Simulation summary

Within ωB97X-D3(BJ), the gas-phase oxidative addition Pt(CH3)2(cod) + HBr → PtH(CH3)2(cod)Br (cod: 1,5-cyclooctadiene) (remark: the path may end in a higher isomer of the product) is found to have a Pt Hirshfeld charge (product) of 0.46 e.